Calculated properties

monoclinic ZrO2 (space group P21/c), La on Zr's site next to N on O's site, charge -1, spin 1/2, on the O site with 4 Zr at a mean 2.21 Å, about C1 symmetry, nucleus: O with 3 Zr at 2.05 to 2.17 Å, 2.85 Å from the atom with the most spin
functional: DFT-HSE06
remark: this charge is never the stable one
integrated p spin density inside the atomic PAW sphere: 0.023 electrons

monoclinic HfO2 (space group P21/c), Tc on Hf's site, charge +2, spin 1/2, about C1 symmetry, nucleus: O with 1 Tc at 1.86 Å and 2 Hf at 2.23 to 2.27 Å, 1.86 Å from the atom with the most spin
functional: DFT-HSE06
integrated p spin density inside the atomic PAW sphere: 0.041 electrons

alpha-quartz SiO$_{2}$ (space group P3$_{2}$21), (Sn$_{\mathrm{Si}}$–Al$_{\mathrm{Si}}$) defect complex, charge +1, spin 1, about C1 symmetry, nucleus: O with 2 Si at 1.59 to 1.64 Å, 4.72 Å from the atom with the most spin
functional: DFT-HSE06
remark: HSE06, which gave the structure, may spread the hole too far
integrated p spin density inside the atomic PAW sphere: 0.078 electrons

α-Al2O3 (space group R-3c), F on O's site next to Zr on Al's site, charge -1, spin 1/2, about C1 symmetry, nucleus: O with 4 Al at 1.88 to 1.98 Å, 3.3 Å from the atom with the most spin
functional: DFT-HSE06
integrated p spin density inside the atomic PAW sphere: 0.022 electrons